Simulation summary

vdW-DF-cx predicts that monoclinic TeAsBr in C2/m, no. 12 has a ΔEf of -0.45 eV per atom. SevenNet-l3i5 (machine-learned potential) gives tetragonal Co3Al4 in I4/mmm, no. 139 a ΔEf of -0.46 eV per atom. PBEsol gives orthorhombic Mn5Co in Amm2, no. 38 a ΔEf of -0.05 eV per atom. r2SCAN-L predicts that orthorhombic ordered Be2Hf0.25Zr0.75 in Fmmm, no. 69 (remark: doubtful: it includes the strain energy of another functional's geometry) has a ΔEf of -0.20 eV per atom. AM05 predicts that orthorhombic CoIrPt4 in Cmmm, no. 65 (remark: doubtful: it includes the strain energy of another functional's geometry) has a ΔEf of -0.01 eV per atom. r2SCAN gives rhombohedral ordered Hg0.4Mg0.6Se in R3m, no. 160 a ΔEf of -0.97 eV per atom. PBEsol predicts that tetragonal FePtCu2 in I-4m2, no. 119 has a ΔEf of -0.06 eV per atom. r2SCAN gives monoclinic BeSn2HgSe4 in P2/m, no. 10 (remark: doubtful: it includes the strain energy of another functional's geometry) a ΔEf of -0.22 eV per atom.